{"compound": "ScCo2In", "space_group": "P4/mmm", "system": "neutral Sc vacancy, 32-atom cell, from the pure elements", "method": "BEEF-vdW", "remark": "doubtful: it includes the strain energy of another functional's geometry", "defect formation energy [eV]": 3.6}
{"compound": "CdZn2S3", "space_group": "R3m", "system": "neutral vacancy on the S sublattice (V(S)) (next to 1 Cd and 3 Zn), 24-atom supercell, elemental reference states", "method": "DFT-HSE06", "remark": "doubtful: it includes the strain energy of another functional's geometry", "defect formation energy [eV]": 3.6}
{"compound": "Y8Te", "space_group": "P-62m", "system": "neutral Te self-interstitial (Te(i)), yttrium-rich, 27 atoms/cell", "method": "DFT-PBEsol", "defect formation energy [eV]": 2.0}
{"compound": "Mo2N3", "space_group": "Cm", "system": "neutral interstitial C atom (C(i)), nitrogen-rich, 30 atoms/cell", "method": "OFR2", "remark": "doubtful: it includes the strain energy of another functional's geometry", "defect formation energy [eV]": 3.3}
{"compound": "Ba2Mg4GaSn3", "space_group": "P-4m2", "system": "neutral Ba self-interstitial (Ba(i)), 30-atom supercell, elemental reference states", "method": "DFT-HSE06", "remark": "doubtful: it includes the strain energy of another functional's geometry", "defect formation energy [eV]": 1.7}
{"compound": "FeCo2", "space_group": "R3m", "system": "neutral Fe vacancy (6-fold site), 24-atom cell, Fe-rich", "method": "DFT-PBEsol", "defect formation energy [eV]": 0.3}
{"compound": "Ca3MgIn12", "space_group": "P4/mmm", "system": "neutral Ca self-interstitial (Ca(i)), 32-atom supercell, elemental reference states", "method": "SevenNet-l3i5 (machine-learned potential)", "defect formation energy [eV]": -0.4}
{"compound": "Cu7GaAl4", "space_group": "P-1", "system": "neutral Ga-on-Al antisite (next to 4 Al and 8 Cu), 24-atom cell, from the pure elements", "method": "DFT-HSE06", "remark": "doubtful: it includes the strain energy of another functional's geometry", "defect formation energy [eV]": 0.2}
{"compound": "Hg3Zn5Te8", "space_group": "Cm", "system": "neutral vacancy on the Hg sublattice (V(Hg)) (site 2 of 2), 32-atom supercell, elemental reference states", "method": "DFT-r2SCAN", "defect formation energy [eV]": 1.6}
{"compound": "In5Al2As6Sb", "space_group": "Cm", "system": "neutral interstitial H atom (H(i)), 28-atom supercell, elemental reference states", "method": "DFT-PBEsol", "remark": "doubtful: it relaxed to a cell whose proportions differ from the given one's by over 8%", "defect formation energy [eV]": 1.4}
{"compound": "SrPd2GaSi", "space_group": "P4/nmm", "system": "neutral vacancy on the Pd sublattice (V(Pd)) (4-fold site), 40-atom supercell, elemental reference states", "method": "MS0", "remark": "doubtful: it includes the strain energy of another functional's geometry", "defect formation energy [eV]": 2.2}
{"compound": "Y4SnPTe2", "space_group": "P2/m", "system": "neutral antisite P on the Te sublattice (P(Te)) (site 2 of 2), 32-atom supercell, elemental reference states", "method": "PET-OMat-S (machine-learned potential)", "defect formation energy [eV]": -0.3}
{"compound": "HgZn4S5", "space_group": "I-4", "system": "neutral Zn self-interstitial (Zn(i)), 40-atom supercell, elemental reference states", "method": "PBEsol+D3(BJ)", "remark": "doubtful: it includes the strain energy of another functional's geometry", "defect formation energy [eV]": 2.2}
{"compound": "CdSn3Zn2O6", "space_group": "Cm", "system": "neutral O self-interstitial (O(i)), 24-atom supercell, elemental reference states", "method": "vdW-DF-cx", "remark": "doubtful: it includes the strain energy of another functional's geometry", "defect formation energy [eV]": -0.7}
{"compound": "Sc2TiVO6", "space_group": "R3", "system": "neutral vacancy on the vanadium sublattice (v(V)), 40-atom supercell, elemental reference states", "method": "DFT (LDA)", "remark": "not the ground state; doubtful: it includes the strain energy of another functional's geometry", "defect formation energy [eV]": 1.2}
{"compound": "Ca2PtGe2", "space_group": "C2/m", "system": "neutral Ge vacancy (4-fold site), 30-atom cell, from the pure elements", "method": "PET-OMat-S (machine-learned potential)", "defect formation energy [eV]": 1.5}
{"compound": "La2YScO6", "space_group": "Pm", "system": "neutral vacancy on the O sublattice (V(O)) (site 3 of 6), 30-atom supercell, elemental reference states", "method": "MS-PBEl", "remark": "doubtful: it includes the strain energy of another functional's geometry", "defect formation energy [eV]": 6.0}
{"compound": "rock-salt UAs", "system": "neutral vacancy on the As sublattice (V(As)), arsenic-rich, 32 atoms/cell", "method": "DFT-PBEsol", "defect formation energy [eV]": 4.3}
{"compound": "Li2RhGa", "space_group": "F-43m", "system": "neutral vacancy on the Li sublattice (V(Li)) (next to 4 Ga and 4 Li), 32-atom supercell, elemental reference states", "method": "DFT-HSE06", "remark": "doubtful: it includes the strain energy of another functional's geometry", "defect formation energy [eV]": 1.1}
{"compound": "In6AsSb5", "space_group": "C2", "system": "neutral vacancy on the Sb sublattice (V(Sb)) (site 5 of 5), 36-atom supercell, elemental reference states", "method": "DFT-PBEsol", "defect formation energy [eV]": 2.3}
{"compound": "NaZnSO4F", "space_group": "C2/c", "system": "neutral vacancy on the S sublattice (V(S)), 32-atom supercell, elemental reference states", "method": "MACE-MPA-0+D3(BJ) (machine-learned potential)", "defect formation energy [eV]": 14.3}
{"compound": "TiWRu3Co3", "space_group": "P-4m2", "system": "neutral antisite Ru on the Ti sublattice (Ru(Ti)), 32-atom supercell, elemental reference states", "method": "DFT-r2SCAN", "defect formation energy [eV]": 1.8}
{"compound": "GeSi7", "space_group": "Pmn21", "system": "neutral Si vacancy (site 6 of 7), 32-atom cell, Si-rich", "method": "MACE-MPA-0 (machine-learned potential)", "defect formation energy [eV]": 2.7}
{"compound": "Mg6LaSc", "space_group": "P4/mmm", "system": "neutral antisite Sc on the Mg sublattice (Sc(Mg)) (next to 2 La, 10 Mg and 2 Sc), 32-atom supercell, elemental reference states", "method": "MACE-MPA-0 (machine-learned potential)", "defect formation energy [eV]": 0.5}